| crystal | symmetry | case | theory | result |
|---|---|---|---|---|
| CaYPS | P4/mmm, tetragonal | -1.6% (100) biaxial strain | DFT-PBE | density of states within about 0.2 eV of the Fermi level 0.030 states/eV per atom |
| Pb₂ZrNbO₆ | P4/mmm, tetragonal | - | LAK | density of states within about 0.2 eV of the Fermi level 0.418 states/eV per atom |
| WC | P6₃mc, hexagonal | +1.2% (0001) biaxial strain | DFT (LDA) | density of states within about 0.2 eV of the Fermi level 0.450 states/eV per atom; energy relative to the unstrained cell 6.283 meV/atom; mean in-plane stress, positive in tension 7.708 GPa |
| NbSiC₂ | R3m, rhombohedral | - | PW91 | density of states within about 0.2 eV of the Fermi level 0.468 states/eV per atom; mean Fermi velocity 3.314 10⁵ m/s |